First-principles data

Within r2SCAN, Sc3Fe8Zn in No. 160 is found to have a number of electrons in occupied 3d states per Sc atom of 2.0, a DOS-weighted average of E − EF over occupied Sc 3d states of -1.71 eV, a number of electrons in occupied 3d states per Fe atom of 6.8, a DOS-weighted average of E − EF over occupied Fe 3d states of -2.23 eV, a number of electrons in occupied 3d states per Zn atom of 10 and a DOS-weighted average of E − EF over occupied Zn 3d states of -7.13 eV.
Within r2SCAN, Zn2InTaN4 in No. 31 is found to have a number of electrons in occupied 3d states per Zn atom of 10, a centroid of the occupied Zn 3d PDOS (E_VBM = 0) of -5.20 eV, a number of electrons in occupied 5s states per In atom of 0.8, a centroid of the occupied In 5s PDOS (E_VBM = 0) of -6.72 eV, a number of electrons in occupied 5p states per In atom of 1.0 and a centroid of the occupied In 5p PDOS (E_VBM = 0) of -3.27 eV.
Within r2SCAN, CsK2CoO2 in I4/mmm is found to have a number of electrons in occupied 5p states per Cs atom of 5.9, a centroid of the occupied Cs 5p PDOS (E_VBM = 0) of -10.51 eV, a number of electrons in occupied 3p states per K atom of 5.9, a centroid of the occupied K 3p PDOS (E_VBM = 0) of -14.75 eV, a number of electrons in occupied 3d states per Co atom of 7.5 and a centroid of the occupied Co 3d PDOS (E_VBM = 0) of -1.78 eV.
Within r2SCAN+U, LaW4O12 in Im-3m is found to have a number of electrons in occupied 2p states per O atom of 4.8 and a DOS-weighted average of E − EF over occupied O 2p states of -5.54 eV.
Within r2SCAN, Fe5Co3 in C2/m is found to have a number of electrons in occupied 3d states per Fe atom of 6.7, a DOS-weighted average of E − EF over occupied Fe 3d states of -2.92 eV, a number of electrons in occupied 3d states per Co atom of 7.8 and a DOS-weighted average of E − EF over occupied Co 3d states of -2.91 eV.
Mn3NiIr12 in No. 123 was studied in r2SCAN, where its number of electrons in occupied 3d states per Mn atom equals 5.6, its DOS-weighted average of E − EF over occupied Mn 3d states equals -2.95 eV, its number of electrons in occupied 3d states per Ni atom equals 8.7, its DOS-weighted average of E − EF over occupied Ni 3d states equals -2.60 eV, its number of electrons in occupied 5d states per Ir atom equals 7.9 and its DOS-weighted average of E − EF over occupied Ir 5d states equals -3.61 eV.
Within r2SCAN, Y3In2Al2 in C2/m is found to have a number of electrons in occupied 3p states per Al atom of 2.2 and a DOS-weighted average of E − EF over occupied Al 3p states of -2.68 eV.
ordered BaPd2Sn0.5Ge1.5 in No. 115 was studied in r2SCAN, where its number of electrons in occupied 5p states per Ba atom equals 6.0, its DOS-weighted average of E − EF over occupied Ba 5p states equals -13.30 eV, its number of electrons in occupied 4d states per Pd atom equals 9.3, its DOS-weighted average of E − EF over occupied Pd 4d states equals -3.26 eV, its number of electrons in occupied 5s states per Sn atom equals 1.5 and its DOS-weighted average of E − EF over occupied Sn 5s states equals -7.21 eV.